At the r2SCAN meta-GGA level, Na2Cr2NpS6 (space group C2/m) shows a NN Cr–S separation of 2.43 angstrom, a NN Np–S separation of 2.66 angstrom and a NN Na–S separation of 2.80 angstrom.
According to r2SCAN meta-GGA, Ti₄CSb₂ (space group Pbam) has a mean atomic volume of 17.2 Å³/atom.
At the r2SCAN meta-GGA level, PtAg₂Au₂ (space group P-1) shows a ρλ figure of merit along the worst transport axis of 16.6 ×10⁻¹⁶ Ω m².
According to r2SCAN+rVV10, β-K2SO4-type Cs₂ZnCl₄ has an electron effective mass along the a axis of 0.43 m₀, an electron effective mass along the c axis of 0.43 m₀ and an effective electron mass in the b direction of 0.44 m₀.
According to r2SCAN+rVV10, Y₄As₃Te (space group Pmmm) has a CIELAB lightness L* of 64, a color coordinate a* of -1, a yellowness (b*) of -4 and a CIELAB chroma of 4.
At the r2SCAN meta-GGA level, Sc₂Ti₃TaN₆ (space group C2/m) shows an absorptive part of the interband relative permittivity at 3 eV of 2.2 and an absorptive part of the interband relative permittivity at 5 eV of 6.6.
According to r2SCAN meta-GGA, LaCo₃Cu₂ (space group P6/mmm) has a plasma energy of 2.71 eV, a root mean square (RMS) electron velocity on the Fermi surface of 3.45 ×10⁵ m/s, a resistivity–mean free path product (ρλ) of 24.7 ×10⁻¹⁶ Ω m², a minimum plasma energy ħω_p of 2.47 eV, a ħω_p (max) of 3.13 eV and a product of bulk resistivity and mean free path (ρ0λ) along the optimal axis of 17.7 ×10⁻¹⁶ Ω m².
According to r2SCAN meta-GGA, MgAg₄Zn₂Ga₂ (space group C2/m) has an ε1 at 633 nm of -22 and a dielectric loss factor ε″ at 633 nm wavelength of 25.
At the r2SCAN meta-GGA level, RhCuZn₂ (space group P4/mmm) shows an ε1 at 633 nm of 2.1 and a dielectric loss factor ε″ at 633 nm wavelength of 16.
At the r2SCAN meta-GGA level, Cs₃Ca₄F₁₂ (space group Im-3m) shows a bare Drude plasma energy of 0.59 eV, a first (lowest) plasmon energy of 0.59 eV, a width of the transparent region above the plasmon frequency of 9.28 eV, an absorptance averaged over the solar spectrum in the opaque limit of 96 %, a T_lum (film thickness 10 nm) of 100 % and a ⟨ε2^inter⟩ (800–2500 nm) of 0.23.
According to r2SCAN meta-GGA, Ba4SrIn2 (space group R-3m) has a Sr-site Vzz of -0.42 ×10²¹ V/m², a ηQ(Sr) of 0.00, a Sr quadrupolar coupling magnitude of 3.06 MHz, a max. NQR freq. (Sr) of 0.510 MHz, an In-site Vzz of -1.39 ×10²¹ V/m² and a ηQ(In) of 0.00.
According to r2SCAN meta-GGA, double perovskite Sr₂HoRuO₆ has a Sr-site Vzz of -4.26 ×10²¹ V/m², a ηQ(Sr) of 0.50, a Sr quadrupolar coupling magnitude of 31.4 MHz, a max. NQR freq. (Sr) of 5.13 MHz, a Ru-site Vzz of 0.48 ×10²¹ V/m² and a ηQ(Ru) of 0.93.